DFT results

At the DFT (r2SCAN) level, the (100) surface of BeZnGe2As4 (I-4) (13.8 Å film) shows a surface formation energy of 1.07 J/m2. According to PBEsol+D3(BJ), Al1 Ga3 In4 Sb8 (Pm) (remark: doubtful: the k-points may have missed a band edge, or a crossing of bands) has a calculated E_LUMO − E_HOMO of 0.081 eV. At the DFT (r2SCAN) level, the (010) surface of Hf2Ti3Ge4 (P21/c) (6.8 Å film) shows a work function Φ of 3.39 eV. At the DFT (LDA) level, In substituting for Si (In_Si) in Co2 Si2 Zr1 (I4/mmm) (on 1 of 10 sublattice sites) shows a mean density of states in a window of roughly ±0.4 eV centred on EF of 0.649 states/eV per atom. According to r2SCAN+rVV10, Cu4MoWSe8 (I-4m2) has a conduction-band effective mass of 1.00 m_e. According to r2SCAN+rVV10, Au1 Br6 Cs2 Mn1(100) (I4/mmm) (11.6 Å thick) (remark: doubtful: it includes the strain energy of another functional's geometry) has a surface formation energy of 0.21 J/m2. At the hybrid DFT (HSE06) level, CaGa2SnO6 (R-3) shows a formation energy from the elements of -2.14 eV per atom. At the DFT (r2SCAN) level, a neutral Zr interstitial (Zr_i) in Ga1 Si1 Zr4 (I422) (24 atoms per supercell) shows a maximum atomic displacement in the host lattice of 0.515 Å. According to DFT (r2SCAN), Bi at the Al position in cubic Pt3Al (Pm-3m) (1 in 8) has an a-axis length of 3.920 Å, an average distance from the impurity site to the 12 nearest atoms of 2.863 Å and a change in average atomic volume of 2.367 %. At the hybrid DFT (HSE06) level, a neutral Sc-site vacancy (V_Sc) (12-fold site) in Cu1 Sc4 Zr1 (P4/mmm) (24-atom supercell, referenced to the pure elements) (remark: doubtful: it includes the strain energy of another functional's geometry) shows a formation energy of 2.17 eV. At the DFT (LDA) level, a neutral O-site vacancy (V_O) (next to 1 Ca, 1 In and 1 Os) in Ca2 In1 O6 Os1 (P2_1/c) (40 atoms per supercell) (remark: not the ground state) shows a total spin magnetic moment of the cell of 11.95 μB and a max. atomic spin moment ms of 1.881 μB. At the r2SCAN+D3(BJ)-ATM level, Al substituting for C (site 1 of 3) in Ag2CO3 (P-6) (1 in 6) (remark: doubtful: it includes the strain energy of another functional's geometry) shows a ΔE_sub of -1.50 eV.